Q: What does DD-PBE0 on HSE06 geometries give for C on Al's site next to a vacancy of Al in alpha-Al2O3 [R-3c] (charge +1, spin 3/2, about C1 symmetry, nucleus: Al with 6 O at 1.83 to 1.98 Å, 1.87 Å from the atom with the most spin) (remark: a state with opposed spins is lower; the ground state is unsure)?
A: The ²⁷Al nuclear quadrupole coupling constant (NQCC) is -2.96 MHz and the spin-up minus spin-down electron count in the atom's Voronoi cell is -0.008 electrons.

Q: What does DD-PBE0 on HSE06 geometries give for the (Hᵢ + Hᵢ) complex in AlN (charge -1, spin 1/2, about C3v symmetry, nucleus: Al with 4 N at 1.84 to 1.91 Å, 3.97 Å from the atom with the most spin, mean of 3 alike) (remark: this charge is never the stable one)?
A: The ²⁷Al nuclear quadrupole coupling constant (NQCC) is 2.81 MHz and the spin-up minus spin-down electron count in the atom's Voronoi cell is 0.015 electrons.